Computed values

a-SiCN (atomic ratio Si:C:N = 21:63:16, 2.196 g/cc)
functional: r2SCAN+rVV10
remark: a learned potential made the glass
Cahill-Pohl minimum thermal conductivity at 300 K: 1.5 W/(m K)
Cahill-Pohl minimum thermal conductivity at high temperature: 2.3 W/(m K)
longitudinal speed of sound: 9.79 km/s
transverse speed of sound: 5.77 km/s

a-AgSbTe (atomic ratio Ag:Sb:Te = 25:25:50)
functional: r2SCAN+rVV10
remark: a learned potential made the glass; its conductivities tend to be high
Cahill-Pohl minimum thermal conductivity at 300 K: 0.30 W/(m K)
Cahill-Pohl minimum thermal conductivity at high temperature: 0.30 W/(m K)
longitudinal speed of sound: 2.57 km/s
transverse speed of sound: 1.34 km/s

a-SiTe (atomic ratio Si:Te = 50:50)
functional: r2SCAN+rVV10
remark: a learned potential made the glass; its conductivities tend to be high
Cahill-Pohl minimum thermal conductivity at 300 K: 0.34 W/(m K)
Cahill-Pohl minimum thermal conductivity at high temperature: 0.35 W/(m K)
longitudinal speed of sound: 2.94 km/s
transverse speed of sound: 1.65 km/s

amorphous Ge23Sb20S38Te19
functional: r2SCAN+rVV10
remark: a learned potential made the glass; its conductivities tend to be high
Cahill-Pohl minimum thermal conductivity at 300 K: 0.31 W/(m K)
Cahill-Pohl minimum thermal conductivity at high temperature: 0.31 W/(m K)
longitudinal speed of sound: 2.52 km/s
transverse speed of sound: 1.41 km/s

a-AlSiLaOx (Al:Si:La = 56:30:14)
functional: r2SCAN+rVV10
remark: a learned potential made the glass
Cahill-Pohl minimum thermal conductivity at 300 K: 1.1 W/(m K)
Cahill-Pohl minimum thermal conductivity at high temperature: 1.3 W/(m K)
longitudinal speed of sound: 6.24 km/s
transverse speed of sound: 3.35 km/s

a-SiBPOx (Si:B:P = 54:31:15)
functional: r2SCAN+rVV10
remark: a learned potential made the glass
Cahill-Pohl minimum thermal conductivity at 300 K: 0.96 W/(m K)
Cahill-Pohl minimum thermal conductivity at high temperature: 1.1 W/(m K)
longitudinal speed of sound: 5.03 km/s
transverse speed of sound: 3.02 km/s

a-Si:H (44 at.% H, 1.948 g/cc)
functional: r2SCAN+rVV10
remark: a learned potential made the glass
Cahill-Pohl minimum thermal conductivity at 300 K: 1.1 W/(m K)
Cahill-Pohl minimum thermal conductivity at high temperature: 1.3 W/(m K)
longitudinal speed of sound: 6.57 km/s
transverse speed of sound: 3.69 km/s

a-Si-Sr-O-N (cation ratio Si:Sr = 83:17, N/(N+O) = 0.67)
functional: r2SCAN+rVV10
remark: a learned potential made the glass
Cahill-Pohl minimum thermal conductivity at 300 K: 1.3 W/(m K)
Cahill-Pohl minimum thermal conductivity at high temperature: 1.6 W/(m K)
longitudinal speed of sound: 7.35 km/s
transverse speed of sound: 4.20 km/s